At the DFT-PBEsol level, Cu5 In1 Sn2 (Pmm2, no. 25) shows a mean atomic volume of 15.9 Å^3/atom.
At the PET-MAD-S 1.6 (machine-learned potential) level, Sc2BiSe (R3m) shows a lowest optical phonon frequency at Γ (imaginary shown as negative) of 99.88 cm⁻¹.
According to MACE-MPA-0 (machine-learned potential), TaW2Ti4V2 (C2/m) has a lowest optical phonon frequency at Γ (imaginary shown as negative) of 93.61 cm⁻¹.
According to DFT-PBEsol, O3 Pd1 Sr1 (P6₃/mmc, no. 194) has a harmonic average of the effective mass of holes over crystal directions of 2.064 m0.
At the PBEsol+DMFT level, rock-salt titanium monocarbide (Fm-3m, no. 225) (-1% uniaxial strain along [110]) shows a calculated band gap of 0.00 eV.
At the DFT-PBEsol level, Co8 Ga1 Nb2 Ni1 (P3m1, no. 156) shows an a of 4.641 Å, a lattice parameter c of 7.477 Å, a density ρ of 9.353 g/cc and a nearest-neighbor distance averaged over all atoms of 2.389 Å.
At the DFT-r2SCAN level, TbPtAs (F-43m) shows a density of states within about 0.4 eV of the Fermi energy of 0.179 states/eV per atom, an electron spin polarization in an energy window around E_F of -82.17 % and a maximum site-projected spin moment of 5.877 μ_B.
At the r2SCAN-L level, Hg2Mg2S3Te (P4mm) shows a density of states within about 0.2 eV of the Fermi energy of 0.169 states/eV per atom.
According to r2SCAN+rVV10, NbPt4S6Se4 (P3m1) has a mean atomic volume of 20.2 Å^3/atom.
At the PET-OMat-S (machine-learned potential) level, Hf1 Rh6 Sn1 (P4/mmm, no. 123) shows a modulus of rigidity (Hill average) of 90.66 GPa, a Young's modulus (Voigt–Reuss–Hill average) of 236.1 GPa, an elastic tensor component C11 of 279.3 GPa, an elastic tensor component C12 of 154.7 GPa, an elastic tensor component C13 of 164.0 GPa and an elastic tensor component C33 of 265.8 GPa.
According to DFT-PBEsol, C2 Ni1 O6 Pb1 (R-3m, no. 166) has a mean atomic volume of 11.3 Å^3/atom.
According to mBJ, C₁₀H₁₄O₄Pt (P-1, no. 2) (at 3 GPa) has a calculated band gap of 2.61 eV.
According to DFT-PBEsol, Mg2 Nb1 Sc2 (I4/mmm, no. 139) has a density of states within about 0.2 eV of the Fermi energy of 0.972 states/eV per atom.
At the DFT-r2SCAN level, TaNiGa (Cmcm) (-3% biaxial strain in the (010) plane) (remark: doubtful) shows an energy relative to the unstrained structure of 16.74 meV atom⁻¹.
According to PET-MAD-S 1.6 (machine-learned potential), S6 Se1 Sn4 Te1 (Pm, no. 6) (remark: doubtful: it includes the strain energy of another functional's geometry) has a ΔE_f of -0.32 eV per atom.
At the BLYP level, Al3 Cu1 Ni2 Y3 (P-62m, no. 189) shows a calculated band gap of 0.00 eV.
At the DFT-PBEsol level, N2 Nb1 Ru1 Zr1 (R3m, no. 160) (-1% uniaxial strain along [0001]) shows a calculated band gap of 0.00 eV.
At the PET-OMat-S (machine-learned potential) level, C5 Ta1 V4 (I4/m, no. 87) shows a mean atomic volume of 9.5 Å^3/atom.
According to DFT (LDA), Br2 Ca1 Cl1 Cs1 (Cmcm, no. 63) has a ΔE_f of -2.35 eV per atom.
According to DFT (LDA), Re1 S1 Se5 W2 (Cm, no. 8) (+3% biaxial strain in the (001) plane, other dimensions held) has a density of states within about 0.2 eV of the Fermi energy of 0.555 states/eV per atom.
According to LAK, Mo3Ir2NiSi3 (P3m1) has a density of states within about 0.2 eV of the Fermi energy of 0.435 states/eV per atom.
According to DFT-PBEsol, Al2 Co5 Ni1 (I4/mmm, no. 139) has a ΔE_f of -0.22 eV per atom.
At the M11-L level, 211 MAX phase Ta₂AlC shows a density of states within about 0.2 eV of the Fermi energy of 0.322 states/eV per atom.
At the DFT-PBEsol level, Hg1 Ir7 (Fm-3m, no. 225) shows a bulk elastic modulus of 338 GPa.
At the DFT (LDA) level, Na2 Nb2 S1 Se3 (P3m1, no. 156) shows a ΔE_f of -1.21 eV per atom.
At the DFT-r2SCAN level, Ga1 N6 Sc4 Y1 (P2/m, no. 10) shows a shortest center-to-vertex distance in the N coordination polyhedron of 2.212 Å and a longest N–neighbour distance in the first coordination sphere of 2.367 Å.
At the DFT-r2SCAN level, La3PdNi2 (P4/mmm) shows an elastic tensor component C33 of 115.2 GPa, an elastic tensor component C44 of 8.77 GPa, a Poisson's ratio (Voigt–Reuss–Hill average) of 0.399, a polycrystalline longitudinal sound velocity of 3.413 km/s, a polycrystalline transverse sound velocity of 1.398 km/s and an elastic Debye temperature θ_D of 165.9 K.
At the SevenNet-0 (machine-learned potential) level, Ga1 Pu1 (I4/mmm, no. 139) (+1.5% uniaxial strain along [110]) (remark: doubtful) shows a mean atomic volume of 22.8 Å^3/atom.
At the DFT-PBEsol level, Ca1 Cs2 S4 Zn2 (C2/m, no. 12) (on the lattice of Cs2CaCd2S4) shows a bulk elastic modulus of 19 GPa.
According to N12-SX, O6 Pt1 Si1 Sr2 (I4/m, no. 87) (on the lattice of Sr2TiPtO6) has a calculated band gap of 1.71 eV.
According to EAM (force field), Fe2 Ni7 (P-62m, no. 189) (+1.2% biaxial strain in the (10-10) plane) has a mean atomic volume of 11.1 Å^3/atom.
At the BEEF-vdW level, Sc2SbO2 (I4/mmm) shows a ΔE_f of -2.59 eV per atom.